At the hybrid DFT (HSE06) level, F_O-Si_Hf in ZrHfO4 (Pc) (alloy with ordered site occupancy) (remark: some electrons of F_O–Si_Hf(-5) may be the host's own; F_O–Si_Hf(-5) may not be converged) shows a metastable (-5/-4) level relative to the valence band maximum of 5.42 eV and a metastable (-5/-4) level's depth below the conduction band minimum of 0.16 eV.
According to hybrid DFT (HSE06), Al_Hf-Sn_Hf in monoclinic HfO2 (P2_1/c) has a metastable (-2/-1) level relative to the valence band maximum of 4.69 eV, a metastable (-2/-1) level's depth below the conduction band minimum of 1.00 eV, a metastable (-3/-2) level relative to the valence band maximum of 4.24 eV and a metastable (-3/-2) level's depth below the conduction band minimum of 1.44 eV.
At the hybrid DFT (HSE06) level, Si_Zr-Y_Zr in monoclinic ZrO2 (P2_1/c) (remark: some electrons of Si_Zr–Y_Zr(-3) may be the host's own) shows a metastable (-3/-2) level relative to the valence band maximum of 5.03 eV and a metastable (-3/-2) level's depth below the conduction band minimum of 0.18 eV.
At the DFT (r2SCAN) level, S_O-H_i in β-Ga2O3 (remark: S_O–H_i(+5) may not be converged; the host may rearrange around S_O–H_i(+5)) shows a metastable (+4/+5) level relative to the valence band maximum of 0.45 eV.
According to DFT (r2SCAN), Mg_Al-v_Al in theta-Al2O3 (remark: the host may rearrange around Mg_Al–v_Al(+1); Mg_Al–v_Al can rearrange into a lower defect) has a metastable (0/+1) level relative to the valence band maximum of 0.04 eV.